1. H2O adsorbed at Ru(0001) with 3.1 nm⁻² of pre-adsorbed Me-amd, 1.59 nm² cell, Me-amd: N,N'-dimethylacetamidinate: RPBE//rev-vdW-DF2 (remark: the same calculation in rev-vdW-DF2 missed its lab check on clean surfaces; the clean surface's cell may differ in width) ΔE_ads relative to the clean surface (positive = weaker adsorption) 0.24 eV
2. Rh(acac)(CO)2 adsorbed on Rh(211) precovered with 7.9 O per nm², 1.78 nm² cell, acac: acetylacetonate: optB88-vdW//rev-vdW-DF2 (remark: the same calculation in rev-vdW-DF2 missed its lab check on clean surfaces; the surface itself rearranges; an adsorbed state may be short-lived; it binds differently on the clean surface) ΔE_ads relative to the clean surface (positive = weaker adsorption) 2.22 eV
3. CH3CHOH adsorbed on (CH3)3CN-precovered Mo(110) with 2.9 (CH3)3CN per nm², surface cell area 1.75 nm²: optB88-vdW//rev-vdW-DF2 (remark: the same calculation in rev-vdW-DF2 missed its lab check on clean surfaces; the clean surface's cell may differ in width) ΔE_ads relative to the clean surface (positive = weaker adsorption) 0.33 eV